First-principles data

Ta3NbGa2 (space group Amm2) / DFT (r2SCAN) / mean Ta–neighbor distance (10 nearest neighbors): 2.843 Å
TaMoRu2Ni2Si6 (space group Cm) / DFT (r2SCAN) / mean Ta–neighbor distance (10 nearest neighbors): 2.669 Å / mean Mo–neighbor distance (10 nearest neighbors): 2.649 Å
Ta3Mo3Si8 (space group Amm2, orthorhombic) / DFT (r2SCAN) / mean Ta–neighbor distance (10 nearest neighbors): 2.694 Å